DFT results

At the r2SCAN level, orthorhombic WP shows a mass per unit volume of 12.27 g/cc, a formation energy ΔE<sub>cp</sub> relative to the most competing phases of 34 meV atom⁻¹, an atomisation energy per atom of 6.07 eV/atom and a N(E<sub>F</sub>) of 0.37 per eV per atom. When WP (Pnma) is measured, the density is 12.3 g/cm³ (MnP-type). At the rev-vdW-DF2 level, CClOF<sub>3</sub> in #8 shows a heat of formation of -1.26 eV/atom. According to r2SCAN+U, Ni<sub>2</sub>CrO<sub>3</sub> in #71 has a calculated band gap of 0.67 eV. According to r2SCAN, SrMgIn<sub>2</sub>O<sub>5</sub> in #63 has a heat of formation of -2.35 eV/atom. At the r2SCAN level, NaAlSeS in #15 shows a mass per unit volume of 2.87 g/cc, a formation energy ΔE<sub>cp</sub> relative to the most competing phases of 4 meV atom⁻¹ and an atomisation energy per atom of 3.86 eV/atom. At the PBEsol level, CuSe<sub>2</sub> in #166 shows a heat of formation of -0.09 eV/atom. Measurements on CuSe2 (phase not stated) find a formation enthalpy of -41.2 kJ/mol (298.15 K, mean of calorimetric and electrochemical values). At the r2SCAN+rVV10 level, Tl<sub>3</sub>LaCu<sub>2</sub>Te<sub>4</sub> in #12 shows an atomic volume of 31.5 Å³/atom. According to PBEsol, Nb<sub>2</sub>BAs in #194 has a ρ<sub>el</sub>-ph (T = 300 K, lowest-resistivity direction) of 15.50 micro-ohm cm, a ratio of the resistivity along the least conductive direction to that along the most conductive of 2.57, a phonon-limited electrical resistivity at 77 K from the Ziman formula of 2.41 micro-ohm cm, a phonon-limited temperature coefficient of resistivity α (300 K) of 0.43 % per K, an electron mean free time in the Drude model at 300 K of 17.1 fs and an unscreened plasma energy ħω_p calculated with the PBEsol functional of 3.31 eV. According to r2SCAN, LiPbF<sub>3</sub> in #99 has a calculated band gap of 4.37 eV. At the a symmetry test for polarity (on r2SCAN+rVV10's structure) level, TbO(OH) in P21/m shows an ideal polarisation reversal field of 0.0 MV/cm. According to r2SCAN+rVV10, AcCBr in #12 has a magnetization M of 0.00 μB/atom. At the PBEsol, harmonic level, ZrAu4 in I4/m (element: Au) shows a DFT-PBEsol per-axis ⟨u²⟩^(1/2) of Au at T = 298 K of 0.081 Å. At the r2SCAN+rVV10 level, NaSi<sub>2</sub>P<sub>3</sub> in #36 shows an atomic volume of 20.7 Å³/atom. According to r2SCAN, CuBeAl in #74 has a mass per unit volume of 4.86 g/cc, a formation energy ΔE<sub>cp</sub> relative to the most competing phases of 30 meV atom⁻¹, an atomisation energy per atom of 3.91 eV/atom and a N(E<sub>F</sub>) of 0.22 per eV per atom. At the r2SCAN level, Cs<sub>2</sub>Rb<sub>2</sub>MoO<sub>5</sub> in #5 shows a mass per unit volume of 4.58 g/cc, a formation energy ΔE<sub>cp</sub> relative to the most competing phases of 24 meV atom⁻¹ and an atomisation energy per atom of 4.23 eV/atom. According to r2SCAN+rVV10, ZrTe<sub>3</sub> in #11 has a spectral bandwidth of optical hyperbolicity of 0.26 eV, a chroma of 4, a L* value of 67, an a* (+ red, − green) of 3, a yellowness (b*) of 2 and a minimum principal-axis plasma energy ħω_p,min of 0.74 eV.